gas-phase reaction Ba(OiPr)2 → Ba(OH)(OiPr) + propene
functional: PBE0-D3(BJ)
remark: not checked against measurements
enthalpy of activation at 298 K (one step): 249.5 kJ/mol
ΔS^‡ for one step at 298 K, 1 bar: 2 J/(mol K)

gas-phase reaction HfCpCl3 + cyclo[NHSiH2NHSiH2] → Hf(cyclo[NSiH2NHSiH2])Cl3 + CpH, second reactant: a molecular model of a silazane ring of two Si; surface modeled: silicon nitride
functional: ωB97M-V//ωB97X-D3(BJ)
remark: not checked against measurements; a structure keeps a stray imaginary mode
enthalpy of the singlet transition state relative to the separated reactants at 298 K: 111.7 kJ/mol

gas-phase reaction Sb(NEtMe)3 → Sb(NHMe)(NEtMe)2 + C2H4
functional: ωB97M-V//PBE0-D3(BJ)
remark: not checked against measurements
enthalpy of activation at 298 K (one step): 261.7 kJ/mol
single-step Gibbs free energy barrier at 298 K and 1 bar: 262 kJ/mol
single-step Gibbs free energy barrier at 500 K and 1 bar: 263 kJ/mol
single-step Gibbs free energy barrier at 700 K and 1 bar: 263 kJ/mol

the gas-phase reaction Ge(NEt2)4 → Ge(NHEt)(NEt2)3 + C2H4
functional: ωB97M-V//PBE0-D3(BJ)
remark: not checked against measurements
enthalpy of activation at 298 K (one step): 268.7 kJ/mol
single-step Gibbs free energy barrier at 298 K and 1 bar: 270 kJ/mol
single-step Gibbs free energy barrier at 500 K and 1 bar: 271 kJ/mol
single-step Gibbs free energy barrier at 700 K and 1 bar: 271 kJ/mol

gas-phase reaction Sn(NMe2)4 + HF → SnF(NMe2)3 + HNMe2
functional: CCSD(T)//PBE0-D3(BJ)
remark: not checked against measurements; the reactants first form a complex; the barrier from the reactants' complex may be much higher
enthalpy of activation at 298 K (one step, relative to separated reactants): -48.4 kJ/mol

gas-phase reaction MoO2Br2 + Si(OH)(NH2)3 → MoO2(OSi(NH2)3)Br + HBr, second reactant: a molecular model of a silanol on nitride; surface modeled: silicon nitride
functional: ωB97M-V//ωB97X-D3(BJ)
remark: not checked against measurements; another of the model's groups binds in the highest saddle, which may lie too low
enthalpy of the singlet transition state relative to the separated reactants at 298 K: -7.7 kJ/mol

the gas-phase insertion Si(CH3)3(N(CH3)2) + SiH2 → CH3N(CH3)Si(CH3)2SiH2CH3
functional: r2SCAN-D4//ωB97X-D3(BJ)
remark: the same calculation in ωB97M-V missed its lab check on activation energies
enthalpy of the singlet transition state relative to the separated reactants at 298 K: -4.0 kJ/mol

the gas-phase reaction Al(N(CH3)2)I2 → AlHI2 + CH3NCH2
functional: ωB97M-V//PBE0-D3(BJ)
remark: this method missed its lab check on main-group barriers; the saddle lies below the separated products
activation enthalpy at 298 K (one step): 164.2 kJ/mol

gas-phase reaction Ru(dmpd)2 + H2 → Ru(dmpd)H + Hdmpd, dmpd: 2,4-dimethylpentadienyl
functional: PBE0-D3(BJ)
remark: not checked against measurements; the saddle lies below the separated products; oxidative addition wasn't searched
enthalpy of activation at 298 K (one step, relative to separated reactants): 99.5 kJ/mol
ΔS_act at 298 K, 1 bar (one step, reactants at infinite separation): -107 J/(mol K)

gas-phase reaction Ge(OMe)4 + H2S → Ge(OMe)3(SH) + MeOH
functional: r2SCAN-D4//PBE0-D3(BJ)
remark: not checked against measurements; the barrier from the reactants' complex may be much higher
enthalpy of activation at 298 K (one step, relative to separated reactants): 49.8 kJ/mol

gas-phase reaction Si(nPr)(OMe)3 + HF → Si(nPr)F(OMe)2 + MeOH
functional: ωB97M(2)//PBE0-D3(BJ)
remark: not checked against measurements; the barrier from the reactants' complex may be much higher
enthalpy of activation at 298 K (one step, relative to separated reactants): 50.4 kJ/mol

the gas-phase reaction Al(N(CH3)2)2(MeCp) → AlH(N(CH3)2)(MeCp) + CH3NCH2
functional: optB88-vdW//PBE0-D3(BJ)
remark: the same calculation in ωB97M-V missed its lab check on main-group barriers
activation enthalpy at 298 K (one step): 145.5 kJ/mol

gas-phase reaction SiCl(CH3)3 + SiH(OSiH3)3 → Si(CH3)3(Si(OSiH3)3) + HCl, second reactant: a molecular model of a hydride; surface modeled: silica
functional: ωB97M-V//ωB97X-D3(BJ)
remark: not checked against measurements
enthalpy of the singlet transition state relative to the separated reactants at 298 K: 233.9 kJ/mol

gas-phase reaction SiMeCl3 + H2O → SiMeCl2(OH) + HCl
functional: r2SCAN-D4//PBE0-D3(BJ)
remark: not checked against measurements; the barrier from the reactants' complex may be much higher
enthalpy of activation at 298 K (one step, relative to separated reactants): 67.6 kJ/mol

gas-phase reaction SiH3Me + NH3 → SiH2Me(NH2) + H2
functional: CCSD(T)//PBE0-D3(BJ)
remark: not checked against measurements; the barrier from the reactants' complex may be much higher
enthalpy of activation at 298 K (one step, relative to separated reactants): 177.5 kJ/mol

gas-phase reaction WHBr3 → WBr2 + HBr
functional: ωB97M(2)//PBE0-D3(BJ)
remark: not checked against measurements; the products need a change of spin
enthalpy of activation at 298 K (one step): 311.7 kJ/mol

gas-phase reaction Al(CH3CH(CH3)O)(CH3)2 + cyclo[CH2SiH2CH2SiH2] → Al(CH2SiH2CH2SiH2CH3)(CH3CH(CH3)O)(CH3), second reactant: a molecular model of a carbosilane ring of two Si; surface modeled: a low-k organosilicate
functional: PW6B95-D3(BJ)//ωB97X-D3(BJ)
remark: not checked against measurements; another of the model's groups binds in the highest saddle, which may lie too low
enthalpy of the singlet transition state relative to the separated reactants at 298 K: 80.6 kJ/mol

the gas-phase reaction Al(N(CH3)2)2F → AlH(N(CH3)2)F + CH3NCH2
functional: CCSD(T)//PBE0-D3(BJ)
remark: the same calculation in ωB97M-V missed its lab check on main-group barriers
activation enthalpy at 298 K (one step): 178.2 kJ/mol

the gas-phase reaction AlH2(CH3O) → AlH3 + HCHO
functional: r2SCAN+rVV10//PBE0-D3(BJ)
remark: the same calculation in ωB97M-V missed its lab check on main-group barriers; the saddle lies below the separated products
activation enthalpy at 298 K (one step): 176.9 kJ/mol

the gas-phase reaction HN(CH3)2 + cyclo[NHSiH2NHSiH2] → CH3N(CH3)SiH2NHSiH2NH2, second reactant: a molecular model of a silazane ring of two Si; surface modeled: silicon nitride
functional: PBE0-D3(BJ)//ωB97X-D3(BJ)
remark: not checked against measurements; a structure keeps a stray imaginary mode
enthalpy of the singlet transition state relative to the separated reactants at 298 K: 23.7 kJ/mol

gas-phase reaction SiCl3(StBu) → SiCl3(SH) + Me2C=CH2
functional: CCSD(T)//PBE0-D3(BJ)
remark: not checked against measurements
enthalpy of activation at 298 K (one step): 194.9 kJ/mol

gas-phase reaction SbH2(OEt) → SbH3 + MeCHO
functional: r2SCAN-D4//PBE0-D3(BJ)
remark: not checked against measurements
enthalpy of activation at 298 K (one step): 208.4 kJ/mol

gas-phase abstraction reaction of H atoms with AlCl3 to give AlCl2 and HCl
functional: r2SCAN-D4//ωB97X-D3(BJ)
remark: the same calculation in ωB97M-V missed its lab check on activation energies; the saddle lies below the separated products
enthalpy barrier at 298 K with respect to the free reactants on the doublet potential energy surface: 35.5 kJ/mol

the gas-phase oxidative addition WCp2 + SiH2Cl2 → WH(SiHCl2)Cp2
functional: ωB97M-V//ωB97X-D3(BJ)
remark: this method missed its lab check on activation energies; part of the path wasn't followed, so the barrier may be higher; strong spin-orbit coupling is left out
enthalpy of activation at 298 K (triplet pathway, from separated reactants): 1.5 kJ/mol

the gas-phase ligand exchange InCp + Al(CH3)3 → In(CH3) + Al(CH3)2Cp
functional: ωB97M-V//ωB97X-D3(BJ)
remark: not checked against measurements; the saddle lies below the separated products; a lower saddle may exist
enthalpy of the singlet transition state relative to the separated reactants at 298 K: 86.9 kJ/mol

the gas-phase reaction Zr(tBu)4 → ZrH(tBu)3 + Me2C=CH2
functional: r2SCAN-D4//PBE0-D3(BJ)
remark: not checked against measurements
enthalpy of activation at 298 K (one step): 136.4 kJ/mol

gas-phase reaction HfCp2Cl2 + Si(OH)2(OSiH3)2 → Hf(OSi(OH)(OSiH3)2)Cp2Cl + HCl, second reactant: a molecular model of a geminal silanol; surface modeled: silica
functional: ωB97M-V//ωB97X-D3(BJ)
remark: not checked against measurements; the saddle lies below the separated products
enthalpy of the singlet transition state relative to the separated reactants at 298 K: -14.8 kJ/mol

gas-phase reaction MoCp(allyl)(CO)2 + NH3 → Mo(allyl)(NH2)(CO)2 + CpH
functional: r2SCAN-D4//PBE0-D3(BJ)
remark: not checked against measurements; the saddle lies below the separated products; the barrier from the reactants' complex may be much higher
enthalpy of activation at 298 K (one step, relative to separated reactants): 181.8 kJ/mol

bimolecular gas-phase exchange MoO2F2 + Zn(C2H5)2 → MoO2(C2H5)F + Zn(C2H5)F
functional: ωB97M-V//ωB97X-D3(BJ)
remark: not checked against measurements; the saddle lies below the separated products; a lower saddle may exist
enthalpy of the singlet transition state relative to the separated reactants at 298 K: -7.8 kJ/mol

gas-phase reaction MoOF3 + NH3 → MoOF2(NH2) + HF
functional: r2SCAN-D4//PBE0-D3(BJ)
remark: not checked against measurements; the saddle lies below the separated products; the barrier from the reactants' complex may be much higher
enthalpy of activation at 298 K (one step, relative to separated reactants): 14.7 kJ/mol

gas-phase reaction cyclo[CH(SiI3)CHCHCHCH] → cyclo[C(SiI2)CHCHCHCH] + HI
functional: ωB97M(2)//PBE0-D3(BJ)
remark: the same calculation in ωB97M-V missed its lab check on main-group barriers
activation enthalpy at 298 K (one step): 277.3 kJ/mol

the gas-phase silylation Ga(C2H5)3 + Si2H6 → Ga(C2H5)2(SiH3) + SiH3CH2CH3
functional: r2SCAN-D4//ωB97X-D3(BJ)
remark: not checked against measurements
enthalpy of the singlet transition state relative to the separated reactants at 298 K: 105.8 kJ/mol